Computed values

RPBE predicts that interstitial Ir in IrSi in Pnma (remark: the same calculation in r2SCAN missed its lab check on diffusion in compounds; the perfect crystal would probably distort at 0 K; the crystal distorts easily, so it may depend on the cell; may not be converged with the cell's size) has an E_f + Em for diffusion along [010], stoichiometric crystal at 300 °C of 3.50 eV.
DFT-r2SCAN predicts that interstitial Si in Ru2Si in Pnma (remark: this method missed its lab check on diffusion in compounds; a lower path may exist) has a c-axis diffusion activation energy Q, E_f + Em, stoichiometric composition at 300 °C of 3.90 eV.
RPBE gives the Si self-interstitial in Rh2Si in Pnma, #62 (remark: the same calculation in r2SCAN missed its lab check on diffusion in compounds) a c-axis diffusion activation energy Q, E_f + Em, stoichiometric composition at 300 °C of 4.61 eV.